First-principles data

* Si(100)(2×1) with two H atoms per dimer (one on each Si), etch step (*Si)2(*SiH)SiH + H(g) → (*Si)(*SiH)SiH2 + *Si• (H• breaking the Si-Si back bond; biaxially strained by +2%), periodic slab with a lateral area of 1.23 nm²: r²SCAN+rVV10 r(Si–H) (newly formed bond, product) 1.50 Å